Simulation summary

1. Ga2InN4Sc in P-42m, tetragonal, +2% uniaxial strain along [100]: PBE computed direct gap Eg,dir 1.834 eV
2. Cu2O4Si in I4_1/amd, tetragonal, +1.5% uniaxial strain along [001]: PBEsol spin polarisation of the electronic states near the Fermi level -5.00 %, largest single-site spin moment (m_max) 0.579 μB, ΔE vs. the undeformed cell -0.253 meV atom⁻¹
3. In3GaSe3S, sheet, -2.4% biaxial strain in its plane: revPBE+D3(BJ) me* 0.23 mₑ
4. germanium(IV) selenide in P-3m1, trigonal: PET-OMAD-S (machine-learned potential) (remark: doubtful: it includes the strain energy of another functional's geometry) energy relative to the Fdd2 phase 58.15 meV atom⁻¹
5. Al4As3N in Pmm2, orthorhombic: PET-OMat-S (machine-learned potential) mean atomic volume 19.5 Å3/atom
6. GdLaSi4 in I-4m2, tetragonal: PBEsol formation energy from the elements -0.69 eV atom⁻¹
7. Sr2ScTaO6 in Amm2, +5.4% shear strain between [001] and [100]: PBEsol (remark: doubtful) mh* (harmonic average over directions) 1.520 mₑ
8. MoN6Ti2V3 in P3m1, trigonal, at 10 GPa: PBE DOS near EF (about ±0.4 eV) 0.660 states/eV per atom
9. BrCsI2Sn perovskite in P4/mmm, tetragonal: MACE-MPA-0 (machine-learned potential) bulk modulus B0 18 GPa
10. FeLiNa3O3 in Cc, monoclinic: PBE+U largest single-site spin moment (m_max) 3.670 μB
11. GeSi3TiZr in C2, monoclinic: LDA minimum distance from Si to its nearest neighbors 2.572 Å, longest Si bond length in the first coordination shell 3.308 Å
12. MgCdTe2 in P3m1, at 8 GPa: optB88-vdW me* 0.14 mₑ
13. GeSeSnTe in R3m, rhombohedral: PET-OMat-S (machine-learned potential) mean atomic volume 28.5 Å3/atom
14. Sr3ZnPtO6 in R-3c: PBE mh* (harmonic average over directions) 1.791 mₑ
15. Ge2MgN4Sn in Cm, monoclinic, -1.2% biaxial strain in the (001) plane: PBEsol longest N bond length in the first coordination shell 2.054 Å, lattice strain Δd/d0 of the (001) planes 0.789 %
16. HfTi3O8 in C222: PBEsol mean atomic volume 12.0 Å3/atom